Computed values

* amorphous SiO2 with 4.1 OH per nm², band of the rock of CH3 bonded to Si (the highest in wavenumber of 3 such; 3 modes per cell) at the reacting site after the step O-H* + SiMe3Cl → O-SiMe3* + HCl, 1.5 nm² cell: r2SCAN+rVV10 (remark: such values missed their lab check in r2SCAN+rVV10; one small patch, and a learned potential made the glass; the product may have lower forms) intensity-weighted band centre (harmonic) 853 1/cm, harmonic vibrational frequency upon H-to-D isotopic substitution 753 1/cm
* amorphous InGaZnO4 with 6.9 OH per nm², band of the bend of OH bonded to Ga (the higher in wavenumber of 2 such; one mode per cell), 1.2 nm² cell: PBEsol (remark: such values missed their lab check in r2SCAN+rVV10; one small patch, and a learned potential made the glass) harmonic vibrational frequency 1016 1/cm